Computed values

gaseous tetraethoxohafnium (Hf(OEt)4), O atom (bonded to C and Hf; one of 4 alike), in the isolated-molecule limit
functional: HSE06 ΔSCF on r2SCAN+rVV10 geometries
remark: its lab check passed, but lacked some of these elements
O 1s core-electron binding energy (CEBE) relative to vacuum after calibration to a single measured line: 536.55 eV
E_B(O 1s) − E_B(O 1s of O bonded to 2 H in gas-phase H2O): -3.35 eV

Mg2Cu (Fddd, #70), r²SCAN geometry, a < b < c setting
functional: PBEsol + Boltzmann transport with a constant mean free path
remark: not checked against measurements
transverse orbital magnetoresistance Δρ/ρ at Bλ = 100 T nm (averaged over three axes): 4.4 %
transverse orbital magnetoresistance Δρ/ρ at Bλ = 1000 T nm (averaged over three axes): 89 %
three-axis-averaged longitudinal orbital magnetoresistance at Bλ = 100 T·nm: 2.2 %
three-axis-averaged longitudinal orbital magnetoresistance at Bλ = 1000 T·nm: 34 %

layer of surface-bound CHC on a (110) slab of tetragonal MoSi2 terminated by both Mo and Si atoms, A = 1.25 nm²
functional: rev-vdW-DF2
surface work function at 0.8 adsorbates/nm²: 4.44 eV
average QTAIM (Bader) charge per adsorbate at 0.8 nm⁻²: -1.71 e
surface work function at 3.2 adsorbates/nm²: 4.24 eV
average QTAIM (Bader) charge per adsorbate at 3.2 nm⁻²: -1.58 e

transition state of the gas-phase ligand exchange Pt(acac)2 + BH3 → PtH(acac) + BH2OC(CH3)(CHC(CH3)(O)), singlet path; acac: acetylacetonate
functional: ωB97X-D3(BJ)
distance between the Pt and O atoms of the bond being broken: 2.01 Å
bond order (Mayer) of the Pt–O bond undergoing cleavage: 0.73
distance between the B and H atoms of the bond being broken: 1.24 Å
bond order (Mayer) of the B–H bond undergoing cleavage: 0.86
incipient Pt–H bond distance: 2.10 Å
Mayer bond order of the forming Pt-H bond: 0.12

gas-phase dissociative ionization e⁻ + SiMe2(OEt)2 → SiMe2(OEt)⁺ + OEt + 2 e⁻
functional: r2SCAN-D4//ωB97X-D3(BJ)
remark: not checked against measurements; a structure keeps a stray imaginary mode
E_th (thermochemical, 0 K): 10.80 eV

CoSi (P213), Ir on Si's site
functional: r²SCAN
remark: not checked against measurements; it's magnetic in only some functionals
ΔE_f relative to the most stable Ir site (Co-rich limit set by E_f = 0 for a native defect): 0.82 eV
ΔE_f relative to the most stable Ir site (Si-rich limit set by E_f = 0 for a native defect): 4.18 eV
ΔE_f relative to the most stable Ir site (midpoint chemical potentials): 2.50 eV

NiSi (Pnma, #62), platinum atoms randomly occupying nickel lattice sites, mean over directions with stationary atoms, defect-to-lattice-site ratio 12.0:100, or 24% of the nickel positions
functional: LDA + Kubo-Greenwood on PBEsol geometries
remark: not checked against measurements
residual resistivity ρ_0: 22.2 uOhm cm
ratio of residual resistivity ρ_0 to defect content: 1.9 μΩ cm per % of sites

Ru(PhEt)(chd) adsorbed on Ru(0001) precovered with 7.5 O per nm², 1.59 nm² cell, PhEt: ethylbenzene, chd: 1,3-cyclohexadiene
functional: rev-vdW-DF2
net Bader charge of the adsorbate: 0.22 e
work-function difference between the surface with and without the adsorbate: -1.64 eV
wavenumber of the stiffest harmonic adsorbate mode: 3099 cm⁻¹

monoclinic P21/c HfO2 with uncompensated V_O on 4.69% of the O sites, no external stress, supercell composition Hf32O61
functional: r2SCAN+rVV10
remark: not checked against measurements
one third of the trace of the static dielectric tensor at fixed strain: 17.7
direction-averaged optical permittivity: 5.18
minimum principal value of the static relative permittivity tensor at fixed strain: 14.4
ε_2^S (static, ε_1^S ≤ ε_2^S ≤ ε_3^S, principal values): 18.4
highest principal static k value at fixed strain: 20.2

bond-breaking step that turns adsorbed Ti(NH3)I into adsorbed Ti(NH3) plus iodine adatom on N/Ti-terminated TiN(100)
functional: r2SCAN+rVV10//rev-vdW-DF2
remark: the same calculation in rev-vdW-DF2 missed its lab check; the top lies below the separated reactants or products
energy barrier for the surface reaction from the adsorbed initial state: 0.56 eV

alpha-AlF3, Cl on the F site, best-case growth conditions for incorporation, μ_Cl = -2.37 eV and μ_F = -5.17 eV with the elemental standard states as zero
functional: r2SCAN with HSE06 band edges
remark: an unsure finite-size correction; not checked against measurements
formation energy at the VBM for charge state +2: -2.01 eV

clean α-Al2O3(0001), F atom (bonded to W, and to Al of the surface; F-W 2.22 Å, F-surface Al 1.75 Å) of intact adsorbed WF6, adsorbed at an areal density of 0.73/nm²
functional: HSE06 ΔSCF on r2SCAN+rVV10 geometries
remark: not checked against measurements; partly dissociated, with a bond stretched by over 18%; at best metastable, as a reacted form is lower; a bond of the surface opens
F 1s CLS vs. W-bonded F in gas-phase WF6: -2.21 eV

benzene adsorbed on bare Si(100), with buckled dimers (p(2×2)), undissociated, 0.85 molecules/nm²
functional: r2SCAN+rVV10
remark: some Bader basins are ill defined
net Bader charge of the adsorbate: -2.32 e

Co-doped m-HfO2 (P21/c), 6.25 cat% Co, with 3.12% compensating O vacancies, zero stress, one Hf30Co2O62 special quasirandom structure (SQS)
functional: r²SCAN
remark: not checked against measurements
calculated band gap E_g (counting any defect levels): 2.20 eV

zinc-blende SiGe, defect pair of B on the Ge site and a H interstitial defect, ordered alloy, charge state 0, C_3v symmetry
functional: HSE06 at r2SCAN's lattice
H–B bond length at the defect (64-site supercell, single k-point): 1.342 Å

cubic GaP, P vacancy, charge -2, spin 1/2, about C2 symmetry, nucleus: P with 4 Ga at 2.35 to 2.56 Å, 2.56 Å from the atom with the most spin, mean of 2 alike
functional: HSE06
remark: this charge is never the stable one; the isotropic part lacks core polarization
eigenvalue of A(³¹P) closest to zero: 240 MHz
intermediate-magnitude principal value of the ³¹P hyperfine tensor: 246 MHz
largest-magnitude principal value of the ³¹P hyperfine tensor: 279 MHz

TiAl3 (I4/mmm), Pt migration by the vacancy mechanism, on Al's site, paired with a vacancy of Al
functional: PBEsol on r2SCAN geometries
remark: not checked against measurements; an upper bound; activation energies built on it missed their lab check
migration barrier within the (001) plane: 1.53 eV
upper bound on the 3D migration barrier: 1.99 eV
E_saddle,max (solute hops) − E_min (solute–vacancy pair): 1.59 eV

F⁻ attack on a SiH(SiH3)2-GeH3 cluster representing SiGe with Si–Ge bond rupture in aqueous medium, 1 M etchant, 3 more waters treated explicitly, direct channel with no intermediate adduct, distinct from the lowest-lying path found
functional: r2SCAN-D4/SMD//B3LYP-D4
remark: this method missed its lab check; ωB97M-V's barriers for Ge and SiGe are far above those from measured etch rates
Gibbs free energy barrier at 25 °C (largest rise from the reactants or any preceding minimum): 94.0 kJ/mol

gaseous [V(OMe)4]2
functional: PBE0-D3(BJ)
remark: a ground state's spin is unsure
shortest V-O distance, centre to ligand: 1.773 Å
longest center-to-ligand V-O distance: 2.094 Å
intrinsic atomic orbital charge on the central V: 1.51 e
q(V) of the central atom from Bader analysis: 2.20 e
r(M···M) between the two central atoms: 3.161 Å

added Cd atom in a-SiN:H (H content 20 at.%), lowest-energy site per supercell, averaged over supercells
functional: DD-PBE0 on r2SCAN geometries
remark: not checked against measurements; the glass is a bond-switching model
ε(0/+2) − E_v: 2.67 eV

the Σ35 (513)[11-2] symmetric tilt grain boundary in bcc W
functional: PBEsol + Landauer transport
remark: the same calculation in r2SCAN missed its lab check
specific resistance (resistance × area): 1.25 fΩ m²
mean electron reflection probability: 53.5 %
G/A (Landauer): 0.4277 ×10¹⁵ S/m²

(112) symmetric tilt grain boundary with tilt axis [1-10] in C11b WSi2
functional: GGA-PBEsol
remark: not checked against measurements
specific grain boundary energy: 1.726 J/m²

amorphous In-Zn-O with In:Zn = 2:1, O atom (neighbours Zn at 1.98 Å (which has 5 O), Zn at 2.02 Å (4 O), In at 2.14 Å (5 O); 2.31 Å from the defect) at interstitial H (charge 0; as H on metal; nearest metals Zn at 1.7 Å, Zn at 2.4 Å, In at 2.8 Å, In at 3.1 Å and Zn at 3.2 Å)
functional: LAK on r2SCAN geometries
remark: a learned potential made the glass; the structure isn't a minimum in HSE06; this form is never the stable one in HSE06
A_iso(¹⁷O): -63.0 MHz
smallest-magnitude principal value of the ¹⁷O hyperfine tensor: -36.0 MHz
principal ¹⁷O HFCC (middle in magnitude): -37.0 MHz
largest-magnitude principal value of the ¹⁷O hyperfine tensor: -117 MHz

amorphous Ta2O5 with 4.7 OH per 100 Å² of surface, tetrakis(dimethylamido)hafnium adsorbed on a full inhibitor layer of bis(dimethylamino)dimethylsilane (bound by SiMe2(NMe2)2 + H* → SiC4H12N* + C2H7N; 3.1 per nm²), less one molecule per cell,, supercell area of 1.27 nm²
functional: r2SCAN+rVV10
remark: not checked against measurements; one patch of a glass that a learned potential made; the slab has a lower form
molecular adsorption energy, E(surface + molecule) − E(surface) − E(molecule): -0.95 eV

pristine m-HfO2(-111), ordered monolayer of the thiol C6H6S (R-SH → RS* + H*, R = phenyl, H* on a surface anion)
functional: rev-vdW-DF2
remark: not checked against measurements; a small difference, which magnifies errors; at one density or more, protons moved, so the layer isn't quite the equation's product
reaction energy per additional molecule as coverage goes from 2.29 to 4.58 nm⁻² (negative if favourable): -0.6 eV

PtAl2 (Fm-3m, #225), native Al interstitial
functional: RPBE
remark: not checked against measurements
defect formation energy (effective), E_f^eff, for the on-stoichiometry crystal at 300 °C: 0.57 eV

a shorted capacitor of polar (Pca21) Hf0.5Zr0.5O2 (111) between Mo-ended MoN(0001) electrodes, 6 cation planes thick, ordered alloy, NiAs-type MoN strained to fit the film, abrupt single-domain model, polarization counted from cubic fluorite
functional: PBEsol with a finer k-mesh on r2SCAN+rVV10 geometries
remark: the same calculation in r2SCAN+rVV10 missed its lab check; the electrode is strained by up to 5.4%; includes any change in the interface's bonding
electron barrier change ΔΦ_n upon polarization switching (away from the electrode minus toward it): 0.25 eV

Rh adatom on fcc Rh(111), ideal, unreconstructed surface
functional: RPBE
remark: not checked against measurements
formation energy, with the bulk as the reference state: 1.29 eV

reaction Me-amd* → CH3NC(CH3)NCH2* + H* on Al/Ir-terminated IrAl(110), Me-amd: N,N'-dimethylacetamidinate
functional: rev-vdW-DF2
remark: not checked against measurements
energy of reaction with all species adsorbed separately: -0.42 eV

gaseous GaF(OH)2, name: fluorodihydroxogallium
functional: ωB97X-D3(BJ)
zero point energy (ZPE): 0.803 eV
lowest normal-mode frequency (harmonic): 172 cm⁻¹
max. harmonic vib. freq.: 3900 cm⁻¹

HfZrO4 (Pc, #7), C on the O site, polar orthorhombic phase, Hf and Zr in alternate (001) planes, charge +1, spin 1/2, on the O site with 2 Hf and 2 Zr at a mean 2.19 Å, about C1 symmetry, nucleus: Zr with 7 O at 2.04 to 2.27 Å, 4.52 Å from the atom with the most spin
functional: HSE06
remark: this charge is never the stable one; the isotropic part is numerically unsure by about 3 MHz; the isotropic part lacks core polarization
A(⁹¹Zr) principal value (smallest in magnitude): -6.83 MHz
⁹¹Zr principal hyperfine coupling constant of intermediate magnitude: -6.99 MHz
largest-magnitude principal value of the ⁹¹Zr hyperfine tensor: -10.1 MHz

clean Si0.75Ge0.25(001)-(2×1) surface of a layer commensurate with the silicon lattice (−1.0% in-plane strain), reaction B (adatom) + Si (top layer) → B (top layer) + Si (adatom) (an adatom's exchange into the top layer), surface supercell of 2.36 nm²
functional: HSE06-D3(BJ)//r2SCAN+rVV10
remark: not checked against measurements; one random arrangement of the alloy
E_a: 0.95 eV
energy barrier of the reverse step: 1.26 eV